{"formula": "a free-standing (101) film of 8 cation layers cut from polar orthorhombic (Pca21) HfO2", "case": "polar axis c, with 3 H2O taken up on each face per 36 Å² cell", "xc": "LDA on r2SCAN+rVV10 geometries", "remark": "not checked against measurements; includes the effect of the field from its faces' net charge; it may have no barrier to the lower form; only metastable", "surface excess energy per unit area relative to the parent crystal and gaseous H₂O at 0 K, averaged over both sides [J/m2]": -0.306, "energy with respect to the bulk monoclinic (P21/c) phase and isolated H₂O at 0 K [meV per cation]": -38.2}
{"formula": "slab model of the orthorhombic Pca21 Hf₀.₅Zr₀.₅O₂ (101) surface (free-standing, 8 cation layers)", "case": "polar axis c, Hf and Zr in alternate planes, with 3 H2O taken up on each face per 37 Å² cell", "xc": "LDA on r2SCAN+rVV10 geometries", "remark": "not checked against measurements; includes the effect of the field from its faces' net charge; it may have no barrier to the lower form; only metastable", "surface excess energy per unit area relative to the parent crystal and gaseous H₂O at 0 K, averaged over both sides [J/m2]": -0.332, "energy with respect to the bulk monoclinic (P21/c) phase and isolated H₂O at 0 K [meV per cation]": -52.2}